{"formula": "(11-20)-oriented YAgSe₂ surface", "sg": "#164", "case": "4.0 Å thick film", "xc": "r2SCAN+SOC", "remark": "doubtful: it includes the strain energy of another functional's geometry", "surface energy per unit area [J/m²]": 0.4}
{"formula": "(110)-oriented Rb₂TeO₂F₄ surface", "sg": "#12", "case": "10.4 Å thick film", "xc": "SevenNet-l3i5 (machine-learned potential)", "surface energy per unit area [J/m²]": 0.1}
{"formula": "(10-10)-oriented SrAgCu₂Sb₂ surface", "sg": "#164", "case": "3.8 Å thick film", "xc": "SOGGA", "remark": "doubtful: it includes the strain energy of another functional's geometry", "surface energy per unit area [J/m²]": 0.9}
{"formula": "yttrium tantalate (YTaO₄)", "sg": "#109", "case": "(110) surface, 7.3 Å thick film", "xc": "PBEsol", "surface energy per unit area [J/m²]": 1.0}
{"formula": "(11-20)-oriented ordered Cd₀.₅Hg₀.₅S surface", "sg": "#160", "case": "8.3 Å thick film", "xc": "PET-OMAD-S (machine-learned potential)", "surface energy per unit area [J/m²]": 0.3}
{"formula": "InAuNiSn", "sg": "C2/m", "case": "(010) surface, 10.3 Å film", "xc": "vdW-DF-cx", "remark": "doubtful: it includes the strain energy of another functional's geometry", "surface energy per unit area [J/m²]": 1.3}
{"formula": "(100)-oriented Mg₆CuZn surface", "sg": "#139", "case": "4.4 Å thick film", "xc": "PBEsol", "surface energy per unit area [J/m²]": 0.8}
{"formula": "(11-20)-oriented Co₄PdNi surface", "sg": "#187", "case": "6.3 Å thick film", "xc": "r²SCAN", "surface energy per unit area [J/m²]": 2.2}
{"formula": "CrMnCoSi", "sg": "F-43m", "case": "(110) surface, 7.9 Å film", "xc": "MACE-MPA-0 (machine-learned potential)", "surface energy per unit area [J/m²]": 2.1}
{"formula": "(010)-oriented MgCd₂O₃ surface", "sg": "#9", "case": "15.6 Å thick film", "xc": "HSE06", "surface energy per unit area [J/m²]": 1.0}
{"formula": "(001)-oriented Au₈ZnAl₂ surface", "sg": "#2", "case": "13.2 Å thick film", "xc": "PBEsol", "surface energy per unit area [J/m²]": 1.1}
{"formula": "(11-20)-oriented ordered In₀.₄Al₀.₆P surface", "sg": "#160", "case": "8.0 Å thick film", "xc": "r²SCAN", "remark": "doubtful: it includes the strain energy of another functional's geometry", "surface energy per unit area [J/m²]": 0.8}
{"formula": "(100)-oriented ZrCoCu₂ surface", "sg": "#139", "case": "7.2 Å thick film", "xc": "LDA", "remark": "doubtful: it includes the strain energy of another functional's geometry", "surface energy per unit area [J/m²]": 2.4}
{"formula": "CaRh2GaSi", "sg": "P4/nmm", "case": "(100) surface, 6.2 Å film", "xc": "MACE-MPA-0 (machine-learned potential)", "surface energy per unit area [J/m²]": 1.2}
{"formula": "(110)-oriented V₃Au₂ surface", "sg": "#139", "case": "6.5 Å thick film", "xc": "LDA", "remark": "doubtful: it includes the strain energy of another functional's geometry", "surface energy per unit area [J/m²]": 2.3}
{"formula": "(100)-oriented ordered In₀.₂Al₀.₈P surface", "sg": "#82", "case": "17.5 Å thick film", "xc": "HSE06", "surface energy per unit area [J/m²]": 1.7}
{"formula": "(100)-oriented Sc₂Mn₂Ga₂C surface", "sg": "#12", "case": "8.7 Å thick film", "xc": "r2SCAN+rVV10", "remark": "doubtful: it includes the strain energy of another functional's geometry", "surface energy per unit area [J/m²]": 1.6}
{"formula": "(11-20)-oriented Ni₂AgAl₃ surface", "sg": "#156", "case": "8.3 Å thick film", "xc": "HSE06", "remark": "doubtful: it includes the strain energy of another functional's geometry", "surface energy per unit area [J/m²]": 1.4}
{"formula": "(101)-oriented ordered Hf₂Ge₀.₅Si₀.₅ surface", "sg": "#124", "case": "10.2 Å thick film", "xc": "LDA", "remark": "doubtful: it includes the strain energy of another functional's geometry", "surface energy per unit area [J/m²]": 2.4}
{"formula": "AgGaO2", "sg": "Pna21", "case": "(010) surface, 14.2 Å film", "xc": "PBEsol+D3(BJ)", "remark": "doubtful: it includes the strain energy of another functional's geometry", "surface energy per unit area [J/m²]": 1.4}
{"formula": "(10-10)-oriented LiYbCu₂P₂ surface", "sg": "#164", "case": "3.4 Å thick film", "xc": "HSE06", "remark": "doubtful: it includes the strain energy of another functional's geometry", "surface energy per unit area [J/m²]": 1.4}
{"formula": "(100)-oriented TaIr₂Ga surface", "sg": "#139", "case": "4.0 Å thick film", "xc": "r²SCAN", "surface energy per unit area [J/m²]": 2.6}
{"formula": "(110)-oriented Ta₅Cu surface", "sg": "#12", "case": "6.4 Å thick film", "xc": "EAM (force field)", "surface energy per unit area [J/m²]": 2.4}
{"formula": "(001)-oriented InGaAl₂O₆ surface", "sg": "#15", "case": "5.2 Å thick film", "xc": "TM", "remark": "doubtful: it includes the strain energy of another functional's geometry", "surface energy per unit area [J/m²]": 1.3}